Calculated properties

With DFT (PBEsol), we obtain for a (0 0 1)-oriented CaGaAl₂ surface in Pnma, #62 (11.3-Å-thick slab) (remark: doubtful) a density of states within about 0.2 eV of the Fermi level of 0.443 states/eV per atom. With r2SCAN meta-GGA, we obtain for a (0 0 1)-oriented Au₂CuSn₄ surface in C2/m, #12 (5.9-Å-thick slab) a density of states within about 0.2 eV of the Fermi level of 0.381 states/eV per atom. With HSEsol, we obtain for CaHg2 in P6/mmm a density of states within about 0.2 eV of the Fermi level of 0.387 states/eV per atom and a mean Fermi velocity of 7.255 10⁵ m/s. With BEEF-vdW, we obtain for a (1 0 0)-oriented LaZnRhGe₂ surface in I-4m2, #119 (8.3-Å-thick slab) a density of states within about 0.2 eV of the Fermi level of 0.595 states/eV per atom. With vdW-DF-cx, we obtain for MoPd3 in R-3m a density of states within about 0.2 eV of the Fermi level of 1.031 states/eV per atom and a mean Fermi velocity of 3.836 10⁵ m/s. With r2SCAN meta-GGA, we obtain for a (1 1 0)-oriented Mg₂PtSn surface in P4/mmm, #123 (4.4-Å-thick slab) (remark: doubtful) a density of states within about 0.2 eV of the Fermi level of 0.302 states/eV per atom. Calculations on the (11-20) surface of BaAu2Sn in R-3m (11.9 Å film) with rMS-RPBEl yield a density of states within about 0.2 eV of the Fermi level of 0.436 states/eV per atom. Calculations on a (0 0 1)-oriented Ba₃Pd₃Cu surface in C2/m, #12 (14.9-Å-thick slab) with rMS-RPBEl yield a density of states within about 0.2 eV of the Fermi level of 0.317 states/eV per atom. With AM05, we obtain for Sc₄InSnC₂ in P-6m2, #187 a density of states within about 0.2 eV of the Fermi level of 0.470 states/eV per atom. With DFT (PBEsol), we obtain for a (10-10)-oriented Y₃PtIn₃Sn₂ surface in P-62m, #189 (13.0-Å-thick slab) a density of states within about 0.2 eV of the Fermi level of 0.380 states/eV per atom. Calculations on a (1 1 0)-oriented AuAgIn surface in I4mm, #107 (12.6-Å-thick slab) with r2SCAN+SOC yield a density of states within about 0.2 eV of the Fermi level of 0.313 states/eV per atom. Calculations on a (11-20) thin film of HgSnBi₂ (approx. thickness: 9 Å, orientation: {110} (parent cubic basis), substitution: Cd for outermost Hg) with r2SCAN meta-GGA (remark: doubtful) yield a density of states within about 0.2 eV of the Fermi level of 0.532 states/eV per atom.